Calculated properties

At the ωB97M(2)//PBE0-D3(BJ) level, the gas-phase reaction InMe2(vinyl) → InHMe2 + C2H2 (remark: not checked against measurements) shows an activation enthalpy at 298 K (one step) of 214.0 kJ/mol. According to PBE0-D3(BJ)//ωB97X-D3(BJ), the gas-phase addition Mo((CH3)3CN)2(N(CH3)2)2 + H2O → Mo((CH3)3CNH)((CH3)3CN)(N(CH3)2)2(OH) (remark: not checked against measurements) has an activation enthalpy at 298 K (from separated reactants, singlet path) of 41.8 kJ/mol. According to PW6B95-D3(BJ)//ωB97X-D3(BJ), the gas-phase reaction of RhCl(PF3)2 with H2O giving the oxidative-addition product RhH(OH)Cl(PF3)2 (remark: the same calculation in ωB97M-V missed its lab check on activation energies) has an activation enthalpy at 298 K (from separated reactants, singlet path) of 73.3 kJ/mol. At the r²SCAN+rVV10//PBE0-D3(BJ) level, the gas-phase reaction NCCHO → HCN + CO (remark: the same calculation in ωB97M-V missed its lab check on main-group barriers) shows an activation enthalpy at 298 K (one step) of 258.1 kJ/mol. At the ωB97M-V//ωB97X-D3(BJ) level, the gas-phase reaction RuO4 + Si(OH)(OSiH3)3 → RuO3(OSi(OSiH3)3)(OH) (second reactant: a molecular model of a lone silanol; surface modeled: silica) (remark: not checked against measurements) shows an activation enthalpy at 298 K (from separated reactants, singlet path) of 115.6 kJ/mol. According to ωB97M-V//ωB97X-D3(BJ), the addition reaction WOF4 + N2H4 → W(NH2NH)(OH)F4 in the gas phase (remark: not checked against measurements) has an activation enthalpy at 298 K (from separated reactants, singlet path) of 41.0 kJ/mol. At the ωB97M-V//PBE0-D3(BJ) level, the gas-phase reaction Al(CH3CH(CH2)CH3)2I → AlH(CH3CH(CH2)CH3)I + CH3C(CH2)CH3 (remark: this method missed its lab check on main-group barriers; the saddle lies below the separated products) shows an activation enthalpy at 298 K (one step) of 108.1 kJ/mol. At the PBE0-D3(BJ) level, the gas-phase reaction MoF5 + SiH4 → MoHF4 + SiH3F (remark: not checked against measurements) shows an activation enthalpy at 298 K (one step, from separated reactants) of 44.4 kJ/mol and an activation entropy at 298 K and 1 bar (one step, from separated reactants) of -151 J/(mol K). According to r²SCAN-D4//PBE0-D3(BJ), the gas-phase reaction AsI3 + H2O → AsI2(OH) + HI (remark: not checked against measurements; the barrier from the reactants' complex may be much higher) has an activation enthalpy at 298 K (one step, from separated reactants) of 59.1 kJ/mol. At the RPBE//ωB97M-V level, the gas-phase reaction BH3 → BH + H2 (remark: the same calculation in ωB97M-V missed its lab check on main-group barriers; the saddle lies below the separated products) shows an activation enthalpy at 298 K (one step) of 340.2 kJ/mol. According to r²SCAN-D4//ωB97X-D3(BJ), the gas-phase ligand exchange MoF6 + Zn(C2H5)2 → Mo(C2H5)F5 + Zn(C2H5)F (remark: not checked against measurements) has an activation enthalpy at 298 K (from separated reactants, singlet path) of 18.5 kJ/mol. According to ωB97M(2)//PBE0-D3(BJ), the gas-phase reaction W(NEt2)5 → WH(NEt2)4 + EtN=CHMe (remark: not checked against measurements) has an activation enthalpy at 298 K (one step) of 154.6 kJ/mol. According to PBE0-D3(BJ)//ωB97X-D3(BJ), the gas-phase abstraction Ru(C2H5)Cp(CO)2 + CH3 → Ru(CH3CH)Cp(CO)2 + CH4 (remark: the same calculation in ωB97M-V missed its lab check on activation energies) has an activation enthalpy at 298 K (from separated reactants, doublet path) of 21.1 kJ/mol. At the r²SCAN-D4//ωB97X-D3(BJ) level, the gas-phase abstraction Ru(dmpd)2 + OH → Ru(CH3C(CH2)CHC(CH2)CH2)(dmpd) + H2O (dmpd: 2,4-dimethylpentadienyl) (remark: the same calculation in ωB97M-V missed its lab check on activation energies) shows an activation enthalpy at 298 K (from separated reactants, doublet path) of -52.2 kJ/mol. At the ωB97M-V//ωB97X-D3(BJ) (ωB97X-V for some structures) level, the gas-phase reaction of Ru(C6H6) with NH3 giving the oxidative-addition product RuH(C6H6)(NH2) (remark: this method missed its lab check on activation energies) shows an activation enthalpy at 298 K (from separated reactants, singlet path) of 30.9 kJ/mol. According to CCSD(T)//PBE0-D3(BJ), the gas-phase reaction BCl2(NMe2) → BHCl2 + MeN=CH2 (remark: not checked against measurements) has an activation enthalpy at 298 K (one step) of 274.7 kJ/mol. According to PBE0-D3(BJ), the gas-phase reaction Sc(NEtMe)3 → ScH(NEtMe)2 + MeN=CHMe (remark: not checked against measurements; the saddle lies below the separated products) has an activation enthalpy at 298 K (one step) of 92.5 kJ/mol and an activation entropy at 298 K and 1 bar (one step) of -5 J/(mol K). According to PBE0-D3(BJ)//ωB97X-D3(BJ), the gas-phase abstraction SiH2Cl2 + H → SiH2Cl + HCl (remark: the same calculation in ωB97M-V missed its lab check on activation energies; part of the path wasn't followed, so the barrier may be higher) has an activation enthalpy at 298 K (from separated reactants, doublet path) of 39.2 kJ/mol. According to r²SCAN-D4//ωB97X-D3(BJ), the gas-phase oxidative addition Pt(CH3)2(cod) + NH3 → PtH(CH3)2(NH2)(cod) (cod: 1,5-cyclooctadiene) (remark: the same calculation in ωB97M-V missed its lab check on activation energies) has an activation enthalpy at 298 K (from separated reactants, singlet path) of 188.4 kJ/mol. At the optB88-vdW//ωB97M-V level, the gas-phase reaction Si(CH3)3(OC(CF3)(CHC(CF3)(O))) → Hhfac + Si(CH2)(CH3)2 (Hhfac: hexafluoroacetylacetone (enol)) (remark: the same calculation in ωB97M-V missed its lab check on main-group barriers; the saddle lies below the separated products) shows an activation enthalpy at 298 K (one step) of 266.2 kJ/mol. According to PW6B95-D3(BJ)//ωB97X-D3(BJ), the gas-phase reaction Hf(CH3O)(MeCp)2(CH3) + cyclo[CH2SiH2CH2SiH2] → Hf(CH2SiH2CH2SiH2CH3)(CH3O)(MeCp)2 (second reactant: a molecular model of a carbosilane ring of two Si; surface modeled: a low-k organosilicate) (remark: not checked against measurements; another of the model's groups binds in the highest saddle, which may lie too low) has an activation enthalpy at 298 K (from separated reactants, singlet path) of 149.5 kJ/mol. At the PBE0-D3(BJ)//ωB97X-D3(BJ) level, the gas-phase oxidative addition PtCl2(CO) + NH3 → PtH(NH2)Cl2(CO) (remark: the same calculation in ωB97M-V missed its lab check on activation energies) shows an activation enthalpy at 298 K (from separated reactants, singlet path) of 40.8 kJ/mol. At the r²SCAN-D4//ωB97X-D3(BJ) level, the gas-phase reaction MoH2Cp2 + cyclo[OSiH2OSiH2] → MoH(OSiH2OSiH3)Cp2 (second reactant: a molecular model of a siloxane ring of two Si; surface modeled: silica) (remark: not checked against measurements) shows an activation enthalpy at 298 K (from separated reactants, singlet path) of 137.7 kJ/mol. At the ωB97M(2)//PBE0-D3(BJ) level, the gas-phase reaction GaH2(OiPr) → GaH2(OH) + propene (remark: not checked against measurements) shows an activation enthalpy at 298 K (one step) of 257.9 kJ/mol. According to PBE0-D3(BJ), the gas-phase reaction Ni(acac)2 → Ni(acac)(CH3) + CH3C(O)CHCO (acac: acetylacetonate) (remark: the same calculation in ωB97M-V missed its lab check on main-group barriers; the saddle lies below the separated products; a ground state's spin is unsure; a bond opens before this saddle, over an unknown barrier; the products need a change of spin) has an activation enthalpy at 298 K (one step) of 206.5 kJ/mol and an activation entropy at 298 K and 1 bar (one step) of 5 J/(mol K). According to ωB97M-V//PBE0-D3(BJ), the gas-phase reaction SeH(NEtMe) → SeH(NHMe) + C2H4 (remark: not checked against measurements) has an activation enthalpy at 298 K (one step) of 281.2 kJ/mol, a Gibbs energy of activation at 298 K and 1 bar (one step) of 281 kJ/mol, a Gibbs energy of activation at 500 K and 1 bar (one step) of 281 kJ/mol and a Gibbs energy of activation at 700 K and 1 bar (one step) of 280 kJ/mol. According to ωB97M-V//ωB97X-D3(BJ) (ωB97X-V for some structures), the gas-phase silylation MoO2(acac)2 + SiH4 → MoO2(SiH3)(acac) + Hacac (Hacac: acetylacetone (enol), acac: acetylacetonate) (remark: not checked against measurements) has an activation enthalpy at 298 K (from separated reactants, singlet path) of 202.7 kJ/mol. According to PBE0-D3(BJ), the gas-phase reaction BiEt3 + H2O → BiEt2(OH) + C2H6 (remark: not checked against measurements; the barrier from the reactants' complex may be much higher) has an activation enthalpy at 298 K (one step, from separated reactants) of 149.4 kJ/mol and an activation entropy at 298 K and 1 bar (one step, from separated reactants) of -139 J/(mol K). According to PBE0-D3(BJ), the gas-phase reaction Al(N(CH3)2)2(hfac) → Al(CH3NCH2)(hfac) + HN(CH3)2 (hfac: hexafluoroacetylacetonate) (remark: the same calculation in ωB97M-V missed its lab check on main-group barriers; the saddle lies below the separated products) has an activation enthalpy at 298 K (one step) of 215.3 kJ/mol and an activation entropy at 298 K and 1 bar (one step) of -7 J/(mol K). At the r²SCAN-D4//ωB97X-D3(BJ) level, the gas-phase ligand exchange SnCl4 + SiH2I2 → SnCl3I + SiH2ClI (remark: not checked against measurements) shows an activation enthalpy at 298 K (from separated reactants, singlet path) of 89.8 kJ/mol. At the CCSD(T)//ωB97X-D3(BJ) level, the vapor-phase ligand metathesis of B(CH3)3 with AlCl3 giving BCl(CH3)2 and Al(CH3)Cl2 (remark: not checked against measurements; the saddle lies below the separated products) shows an activation enthalpy at 298 K (from separated reactants, singlet path) of 26.2 kJ/mol. According to PW6B95-D3(BJ)//ωB97X-D3(BJ) (ωB97X-V for some structures), the gas-phase reaction Ru(C6H6) + Si(NH2)4 → RuH(NHSi(NH2)3)(C6H6) (second reactant: a molecular model of an amino group; surface modeled: silicon nitride) (remark: not checked against measurements; another of the model's groups binds in the highest saddle, which may lie too low) has an activation enthalpy at 298 K (from separated reactants, triplet path) of 12.1 kJ/mol.